TASK on r2SCAN geometries gives SiGe:P (F-43m, N_P = 8.7×10²⁰ cm⁻³, 3.7% of Si sites) (ordered alloy, periodically repeated neutral dopants, lattice constants fixed at the undoped r2SCAN values, no SOC) (remark: not checked against measurements) a CBM-referenced L-valley energy of the dopant-free host of 0.541 eV and a shift of the L-point conduction band valley relative to EC after doping of -0.076 eV. r2SCAN with semicore states gives an O atom (bonded to 1 In, 1 Ga and 2 Zn at 1.98 to 2.17 Å) in amorphous oxide with a metal composition of In:Ga:Zn = 1:1:2 (undefected host, quenched structure no. 2) (remark: such values missed their lab check; a learned potential made the glass) a ¹⁷O C_Q of 2.63 MHz. DFT-LDA predicts that Sc-doped m-HfO2 (P21/c), 6.25 cat% Sc, with 1.56% compensating O vacancies (epitaxially strained to the (001) plane of the polar phase at -1% biaxial strain, in its own lowest-energy orientation, single Hf30Sc2O63 SQS) (remark: not checked against measurements) has a calculated energy band gap (counting any defect levels) of 3.6 eV. transition-state theory on r2SCAN+rVV10 gives the reaction RuO4 → RuO3* + O* at a full inhibitor layer of aniline (bound by aniline → C6H6N* + ½ H2; 5.4 per nm²), less one molecule per cell, on bare Cu(111) (1.48 nm² cell, gas at 10 Pa) (remark: not checked against measurements; from a constrained structure, not a true saddle; the adsorbed precursor is ionized, so this holds only at about one per cell; the rate leaves out the wait in a deeper state, so may be far too fast; the top may be a constrained point on the way into the layer; with estimated vibrations) an Arrhenius activation energy of the reaction from the adsorbed state at 250 °C of 0.91 eV, a log10 of the frequency factor for reaction of the adsorbed molecule in s⁻¹ at 250 °C of 12.1 and a log10 of the rate constant from the adsorbed state in s⁻¹ at 250 °C of 3.3. optB88-vdW//rev-vdW-DF2 gives the reaction MoCp2* → Mo(Cp)* + (Cp)* on Mo(110) (remark: this method puts whole depositions too far uphill) a ΔE of reaction with adsorbates at infinite separation of -0.06 eV. HSE06 hybrid DFT predicts that monoclinic ZrO2 (space group P21/c) with 12.5% Si on the cation sublattice, the dopants stacked plane by plane in adjacent cation planes perpendicular to the c axis of the polar phase (unstrained Zr28Si4O64 supercell) (remark: not checked against measurements; the monoclinic phase is strongly distorted) has a mean high-frequency relative permittivity of 4.36. PBEsol on r2SCAN+rVV10 geometries gives a short-circuited NbN(111)/GaN(0001)/NbN(111) capacitor with a wurtzite film and N-terminated electrodes (film: 8 cation layers, single domain, electrodes: cubic (B1) NbN strained to film, interfaces: abrupt) (remark: not checked against measurements) an out-of-plane E-field in the film (negative if depolarizing) of -1.9 MV/cm. rev-vdW-DF2 predicts that F/C49-TiSi2(021) (atomic adlayer, Si-terminated substrate, a < c < b) (slab area 1.36 × 10⁻¹⁴ cm² per cell) (remark: not checked against measurements) has a mean energy of formation per adsorbate from F2(g) at 0.7 per nm² of -4.04 eV, a mean energy of formation per adsorbate from F2(g) at 2.2 per nm² of -4.02 eV and a mean energy of formation per adsorbate from F2(g) at 3.7 per nm² of -4.00 eV. r2SCAN+rVV10 predicts that a single Mo adatom on Cu-substituted Ru(0001) (Cu in 1/4 of the top layer) (remark: the slab's magnetism may be an artefact; the added element's arrangement is assumed) has a nearest Ru neighbor distance in the transition-state geometry of the most favorable hop of 2.15 angstrom, a Δz from the clean surface's topmost atom, at the saddle point of the hop with the lowest activation energy of 1.52 angstrom, a Bader partial charge at the lowest-barrier hop's transition state of 0.51 e and a size of the adatom's Hirshfeld spin moment at the activated state of the easiest hop of 0.12 μB. rev-vdW-DF2 predicts that a (102) slab of platinum silicide (PtSi) (space group Pnma, no. 62) (outer planes as cut: Si/Pt/Si2/Pt at depths of 0.0/0.1/0.4/0.7 Å, axes: 5.7 × 3.6 × 6.0 Å) (remark: not checked against measurements) has a surface energy (at mid-range chemical potentials) of 1.7 J/m², a surface energy (Si-poor limit) of 1.8 J/m² and a surface energy (Si-rich limit) of 1.6 J/m². r2SCAN+rVV10 gives an antiparallel bilayer of CdBr2 on InSe in AbbA BaC stacking (sites lettered from the bottom, anions in capitals, strained to a common lattice) (remark: not checked against measurements) a valence band maximum with respect to the top-side vacuum level, at 0.26 of the Γ→K distance of -6.183 eV, a layer 1 contribution to the VBM (layers counted from the bottom) of 95 %, a layer 2 contribution to the VBM (layers counted from the bottom) of 5 %, a conduction band edge at Γ with respect to the vacuum level above the slab of -4.181 eV, a layer-resolved CBM weight (layer 1, numbered bottom to top) of 81 % and a layer-resolved CBM weight (layer 2, numbered bottom to top) of 19 %. rev-vdW-DF2//r2SCAN+rVV10 predicts that the reaction SiHCl3(g) → SiHCl2* + Cl* (dissociative adsorption) at the two atoms of one dimer (bare Si and bare Si) on Si0.75Ge0.25(001)-(2×1) with H background coverage around the reaction site (slab model with a 2.41 nm² lateral cell) (remark: not checked against measurements; one random arrangement of the alloy) has a reactant adsorption energy (negative if bound) of -0.37 eV and an energy change on going from the separated reactants to the product of -2.28 eV. LAK on r2SCAN geometries predicts that a Ga atom (bonded to 4 O; 2.76 Å from the defect) at an O vacancy holding two H (charge +2; as one H on metal and a hydroxyl; the missing O was bonded to 3 Ga; nearest metals Ga at 1.8 Å, Ga at 1.9 Å, Ga at 2.2 Å, Ga at 2.8 Å and Ga at 2.9 Å) in amorphous Ga2O3 (remark: such values missed their lab check; a learned potential made the glass; the sign means little, as η is near 1) has a ⁷¹Ga NMR quadrupolar coupling parameter C_Q of 22.5 MHz. RPBE//rev-vdW-DF2 predicts that the elementary step CH3C(CH2)NH* → CH3C(CH2)N* + H* at the Ni/Si-terminated (111) surface of NiSi has an activation energy from the adsorbed reactant of 1.46 eV. ωB97M-V//ωB97X-D3(BJ) predicts that the dissociative (e,2e) reaction of gas-phase SnOBr leading to neutral SnO and the Br⁺ ion (remark: not checked against measurements) has a thermodynamic threshold (T = 0 K) of 13.11 eV. ωB97M-V//ωB97X-D3(BJ) gives the gas-phase dissociation WCp(CO)2 → W(CO)2 + Cp (remark: not checked against measurements; a ground state's spin is unsure) a BDE(0 K) of 5.05 eV. HSE06 ΔSCF on r2SCAN+rVV10 geometries predicts that a surface Si atom (bonded to Cl and Si, and to 2 F of the adsorbate; level with the adsorbate-free surface's top heavy atom) beside reacted NF3 (split into N (on Si) and 3 × F (on Si)) on Si(100)-(2×1):Cl with Cl–Si–Si–Cl dimers (adsorbed at a surface density of 0.85 × 10¹⁴ per cm²) (remark: other products may be lower) has a Si 2p3/2 binding energy (referenced to the vacuum level of the adsorbate-free surface, calibrated to one measured line) of 108.29 eV and a Si 2p3/2 core-level shift with respect to the substrate line of 3.22 eV. HSE06 hybrid DFT predicts that an Au substitutional on Si in β-silicon nitride (space group P6_3/m, no. 176) (charge -2, spin 1/2, about C1 symmetry, nucleus: Si with 4 N at 1.65 to 1.75 Å, 3.17 Å from the atom with the most spin) (remark: the isotropic part lacks core polarization) has a ²⁹Si principal hyperfine coupling constant (smallest in magnitude) of 2.68 MHz, an intermediate-magnitude principal value of the ²⁹Si hyperfine tensor of 4.20 MHz and a largest-magnitude principal component of A(²⁹Si) of 4.92 MHz. CCSD(T)//ωB97X-D3(BJ) gives the loss of H⁻ from BH3(CO) on gas-phase electron attachment to leave neutral BH2(CO) (remark: not checked against measurements) a thermodynamic threshold (T = 0 K) of 2.61 eV. r2SCAN meta-GGA predicts that an O atom (bonded to 1 In and 2 Ga at 1.81 to 2.15 Å) in amorphous InGaZnO4 of low density (5.24 g/cm³) (defect-free, quenched sample 8) (remark: such values missed their lab check; a learned potential made the glass) has a ¹⁷O C_Q of 4.21 MHz and a ηQ of 0.49. HSE06 hybrid DFT gives antisite O on the N sublattice next to interstitial H in sinoite (disilicon dinitride oxide) (energetically preferred configuration in each charge state) (remark: not checked against measurements) a lowest principal value of the force dipole tensor at defect charge q = 0 (positive when it dilates the crystal) of -3.5 eV, a middle principal value of the elastic dipole tensor Pij at q = 0 (positive = expands the crystal) of 1.4 eV and a maximum eigenvalue of the elastic dipole tensor Pij for q = 0 (positive = expansive) of 11.7 eV. r2SCAN+rVV10 gives the reaction Si-H* + Hf(NMe2)4 → Si-Hf(NMe2)3* + HNMe2 (Hf(NMe2)4 = tetrakis(dimethylamido)hafnium) on Si0.5Ge0.5(100)-(2×1), with one H on each dimer atom (1.22 nm² cell) (remark: this method missed its lab check on barriers; a lower path may exist; one random arrangement of the alloy) an activation barrier from the adsorbed state of 0.54 eV and a saddle-point energy relative to the isolated reactants of -0.15 eV. transition-state theory with Eckart tunneling on PW6B95-D3(BJ)//ωB97X-D3(BJ) predicts that the gas-phase ligand exchange MoO2Br2 + SiH2I2 → MoO2BrI + SiH2BrI (remark: not checked against measurements) has a log₁₀ of the rate coefficient in cm³ molecule⁻¹ s⁻¹ at 100 °C in the high-pressure limit of -27.8, a log₁₀ of the rate coefficient in cm³ molecule⁻¹ s⁻¹ at 200 °C in the high-pressure limit of -25.2, a log₁₀ of the rate coefficient in cm³ molecule⁻¹ s⁻¹ at 300 °C in the high-pressure limit of -23.5 and a log₁₀ of the rate coefficient in cm³ molecule⁻¹ s⁻¹ at 400 °C in the high-pressure limit of -22.3. ωB97M-V/C-PCM//B3LYP-D4 predicts that the aqueous cleavage of the Si-N bond of Si(CH3)3-NHSiH3 (a cluster model of SiCN) by H3PO4 (3 further explicit waters, etchant at 1 mol/L, direct path with no adduct) (remark: this method missed its lab check) has a Gibbs energy change ΔG for forming the prereaction complex from the separated reactants at 25 °C of 18.0 kJ mol⁻¹, a relative free energy of the TS (Si-O formation and Si-N cleavage, separated reactants = 0, 25 °C) of 60.9 kJ mol⁻¹ and a ΔGPC relative to isolated reactants (T = 25 °C) of -34.9 kJ mol⁻¹.